{"formula": "single Pt atom adsorbed on the Cu(110) surface at a biaxial tensile strain of 1.5%", "xc": "r2SCAN+rVV10", "minimum adatom–Cu distance at the TS of the lowest-barrier hop [Å]": 2.39, "Δz from the clean surface's topmost atom, at the saddle point of the hop with the lowest activation energy [Å]": 1.14, "q_Bader(TS), lowest-barrier hop [e]": -0.59, "magnitude of the adatom's Hirshfeld magnetic moment (spin only) at the easiest hop's transition state [Bohr magnetons]": 0.00}